Simulation summary

Q: What does DD-PBE0 on HSE06 geometries give for a Li–Al defect pair (Li$_\text{Ga}$–Al$_\text{Ga}$) in monoclinic Ga$_{2}$O$_{3}$ (charge -1, spin 1/2, on the Ga site with 4 O at a mean 1.84 Å and the Ga site with 6 O at a mean 2.00 Å, about C1 symmetry, nucleus: Ga with 6 O at 1.84 to 2.15 Å, 4.28 Å from the atom with the most spin)?
A: The ⁶⁹Ga nuclear quadrupole coupling eQV_zz/h is -28.0 MHz and the spin-up minus spin-down electron count in the atom's Voronoi cell is 0.000 electrons.

Task: estimate the HSE06 result for Cd on Ga's site next to Cd on Ga's site in wurtzite GaN (space group P63mc) (charge +1, spin 3/2, about C1 symmetry, nucleus: Ga with 4 N at 1.94 Å, 5.18 Å from the atom with the most spin).
Answer: ⁶⁹Ga nuclear quadrupole coupling eQV_zz/h 11.3 MHz, EFG asymmetry (V$_{xx}$ − V$_{yy}$)/V$_{zz}$ 0.34, spin-up minus spin-down electron count in the atom's Voronoi cell -0.006 electrons, atomic s spin population ρ$_{s}$ (PAW sphere) -0.005 electrons, p contribution to the site's PAW-sphere spin magnetisation -0.008 electrons and atomic d spin population ρ$_{d}$ (PAW sphere) 0.008 electrons